Simulation summary

Compound; Space group; Case; Theory; Remark; Result
TiNi2Sn (1 1 0); Fm-3m, No. 225; 6.4-Å-thick slab; WC; -; average DOS within approximately ±0.2 eV of the Fermi level 0.975 states/eV per atom
Zr3CuAl3Si2 (10-10); P-62m, No. 189; 17.4-Å-thick slab; DFT (r2SCAN); -; vacuum work function 3.58 eV
Ti2Pd; -; thin (101)-oriented layer, ~12 Å thick, outermost Ti replaced by Hf; WC; -; calculated bandgap energy 0.00 eV
Co3Al3Si; R-3m, No. 166; As atom occupying a Si lattice site (As(Si)), on 1 of 4 sublattice sites; hybrid DFT (HSE06); doubtful; M_tot per cell 7.31 μ_B
LiLuSTe (11-20); P3m1, No. 156; 10.2-Å-thick slab; DFT (LDA); doubtful: it includes the strain energy of another functional's geometry; surface energy 0.69 J m-2
Ti6Sn2O; P-3m1, No. 164; neutral Sn interstitial (Sn(i)), relative to the pure elements, supercell of 27 atoms; r2SCAN+rVV10; -; defect formation energy 4.69 eV
MgZrCo4; F-43m; -; DFT (r2SCAN); -; lattice constant a 6.867 Å
HfCu8In3; Cm, No. 8; Zn atom occupying an In lattice site (Zn(In)) (next to 12 Cu, 3 Hf and 1 In), on 1 of 9 sublattice sites; DFT-PBEsol; -; ΔE_sub -0.06 eV
Mg2La3In (1 0 1); P4/mmm, No. 123; 14.8-Å-thick slab; MS-B86bl; -; vacuum work function 2.74 eV
alpha-PbO2-type SnO2; Pbcn; Au substituting for Sn, 1 in 8; WC; doubtful: the run may have ended in a false, metastable or unconverged electronic or spin state; "M_tot per cell 0.260 μ_B; largest on-site spin moment 0.089 μ_B"
AgIn8; I4/mmm, No. 139; -; HSE03; -; calculated bandgap energy 0.00 eV
Mn2FeCo (11-20); R3m, No. 160; 7.3-Å-thick slab; DFT (r2SCAN); -; "average DOS within approximately ±0.2 eV of the Fermi level 0.591 states/eV per atom; spin polarisation of the electronic states near the Fermi level -43.50 %; largest on-site spin moment 4.185 μ_B"